First-principles data

crystal & space group & case & functional & surface energy [J/m²] \\
\hline
La2Cu6P3 & P-62m & (10-10) surface, 6.2 Å film & PET-OMat-S (machine-learned potential) & 0.96 \\